DFT results

Compound, Space group, Theory, Density-of-states mass of the electrons in HSE06 [mₑ]
triclinic B6 Ge2 O16 Sr3, "P-1, #2", "HSE06 with spin-orbit coupling where it matters, at 300 K", 0.59